HfTiGe in I4/mmm by PBEsol+DMFT -> highest long-lived on-site d-electron moment in the paramagnetic (PM) phase 0.317 μB, maximum equal-time d-shell moment 1.662 μB, quasiparticle mass enhancement 1.260
Ga5 N2 P2 Sb1(11$\bar{2}$0) surface in R3m, thickness t = 3.6 Å by HISS+SOC (remark: doubtful: this k-mesh is coarse for a metal) -> electron affinity (EA) 3.22 eV
Co1 Cu4 Pt5 in P4/mmm by DFT-HSE06 (remark: doubtful: it includes the strain energy of another functional's geometry) -> E$_{f}$ -0.25 eV/atom
ZrNiSi in Imm2 by DFT-r2SCAN -> DOS near E$_{F}$ (about ±0.4 eV) 0.544 states/eV per atom
Ga2 Pd1 Sc3 in P4/mmm by PET-MAD-S 1.6 (machine-learned potential) -> elastic stiffness constant C$_{44}$ 44.16 GPa, polycrystalline Poisson's ratio ν (Hill average) 0.334, v$_{L}$ (polycrystal) 4.531 km/s, transverse elastic wave velocity in the polycrystal 2.264 km/s, θ$_{D}$ from the mean sound velocity 286.3 K
Co4 Ir4 Nb3 Ti1 in Imm2 by DFT-HSE06 -> calculated energy band gap 0.00 eV
Al3 As8 Ga2 In3 in Cm, neutral Al monovacancy (V$_{Al}$) (site 3 of 3), relative to the pure elements, supercell of 48 atoms by DFT-PBEsol (remark: doubtful: it relaxed to a cell whose proportions differ from the given one's by over 8%) -> E$_{form}$ 2.84 eV
PdS in P-3m1, As substituting for S, under +2% of biaxial strain in the (0001) plane, 1 in 18 by DFT-PBEsol -> DOS near E$_{F}$ (about ±0.4 eV) 0.573 states/eV per atom
Pt1 S6 Sn1 Ta1 in Cm, two-dimensional crystal, 2 layers thick by DFT (LDA) -> WF 5.59 eV
perovskite LiNiH$_{3}$, O incorporated on the H sublattice (O$_{H}$), 1-in-24 replacement by DFT-PBEsol -> energy of substitution -1.33 eV
In1 O3 Y1 in P6$_{3}$cm, Pb incorporated on the In sublattice (Pb$_{In}$), 1-in-6 replacement by DFT-PBEsol (remark: doubtful: the moment doesn't fit the electron count, so bands are partly filled on this k-mesh) -> total spin magnetic moment of the cell 0.875 μB, maximum site-projected spin moment 0.164 μB
Al4 B4 Ni1 Os1 in P4/m by DFT (LDA) -> DOS near E$_{F}$ (about ±0.4 eV) 0.230 states/eV per atom
Ge3 Pt5 Si2 Ti5 in Imm2 by DFT-r2SCAN -> calculated largest E$_{g}$ near the Fermi energy 1.097 eV, calculated energy separation between the highest filled and lowest empty states 1.097 eV
Cr3Ge in Pm-3n by SCAN+rVV10 -> DOS near E$_{F}$ (about ±0.4 eV) 0.724 states/eV per atom
As3 Te1 Y4 in P6$_{3}$/mmc by DFT-HSE06 -> DOS near E$_{F}$ (about ±0.4 eV) 0.216 states/eV per atom
Sb3 Sn1 Te6 in Cm by r2SCAN+D3(BJ) -> average interlayer spacing 10.30 Å
Al2 Cr1(001) surface in I4$_{1}$/amd, thickness t = 17.3 Å by HISS -> DOS near E$_{F}$ (about ±0.2 eV) 0.281 states/eV per atom, spin polarization around the Fermi energy -23.96 %, maximum site-projected spin moment 3.929 μB
Fe1 Pd7 in Fm$\bar{3}$m, neutral Fe antisite on the Pd site (Fe$_{Pd}$) (next to 12 Pd), Fe-rich limit, 32-atom supercell by SevenNet-l3i5 (machine-learned potential) -> E$_{form}$ -0.69 eV
Hf2 S5 Te1 Zr1 in P1 by HSE06+D3 -> crystal density 5.481 g/cm3, average nearest-neighbour interatomic distance 2.570 Å, lattice parameter a 6.373 Å, b-axis length 6.379 Å, c lattice constant 7.319 Å, average distance between Hf and its 6 nearest neighbours 2.590 Å
CaPdSeO6 in P312, (11-20) surface, 5.0 Å film by MS-PBEl (remark: doubtful: it includes the strain energy of another functional's geometry) -> surface energy σ 1.06 J/m^2
Y2ZnIn, (110) film, about 10 Å thick, with Sn for the outermost In by DFT-PBEsol -> DOS near E$_{F}$ (about ±0.2 eV) 0.638 states/eV per atom
Ti3Ni2Si4 in C2/m, (001) surface, 20.4 Å film by DFT-HSE06 -> DOS near E$_{F}$ (about ±0.2 eV) 0.337 states/eV per atom
Hf1 Pt2 Se8 Ti1 in C2 by r2SCAN+D3(BJ) -> reciprocal of the direction-averaged inverse hole effective mass 0.619 m₀
Al5 Mg1 Sc4(110) surface in P4/mmm, thickness t = 6.7 Å by DFT-HSE06 -> calculated energy band gap 0.00 eV